Computed values

[DFT (r2SCAN)] AlAu2Mg6 (Immm): unscreened Drude plasma energy = 4.21 eV, smallest principal Drude plasma energy ħω_p = 3.42 eV, position of the lowest plasmon resonance = 10.27 eV, Q_LSP (−ε′/ε″) at 633 nm = 1.5, solar absorptance α_s (opaque) = 18 %, visible light transmission (VLT) through a 10 nm film = 22 %
[DFT (r2SCAN)] Ba2Sr4Ca3 (Fmmm): formation energy from the elements = 0.02 eV atom⁻¹
[DFT (r2SCAN)] Ag8SnSe6 (Pmn21): m_e* (DOS) = 0.089 m0, conduction-band effective DOS at room temperature = 6.6e+17 cm^-3, E_CB2 − E_CB1 = 0.85 eV, effective mass of holes = 2.0 m0, hole density-of-states effective mass = 3.5 m0, valence-band effective DOS at room temperature = 1.7e+20 cm^-3
[DFT (r2SCAN)] LuCd2 (P6/mmm): unscreened Drude plasma energy = 6.08 eV, smallest principal Drude plasma energy ħω_p = 5.41 eV, position of the lowest plasmon resonance = 5.21 eV, Q_LSP (−ε′/ε″) at 633 nm = 0.68, solar absorptance α_s (opaque) = 37 %, visible light transmission (VLT) through a 10 nm film = 42 %
[DFT (r2SCAN)] Au2RhNi (P4mm): unscreened Drude plasma energy = 5.79 eV, smallest principal Drude plasma energy ħω_p = 5.46 eV, Q_LSP (−ε′/ε″) at 633 nm = 0.63, solar absorptance α_s (opaque) = 29 %, visible light transmission (VLT) through a 10 nm film = 20 %, hyperbolic spectral bandwidth Δ(ħω) = 0.00 eV
[hybrid DFT (HSE06)] Mo2Ti4C3S3 (C2/c): calculated band gap E_g = 0.00 eV
[DFT (r2SCAN)] Au2PdCa8 (C2/m): N(E_F) including spin-orbit coupling = 0.84 per eV per atom
[DFT (r2SCAN)] Co3La6Ge (P21/m): net magnetization = 0.00 μB per atom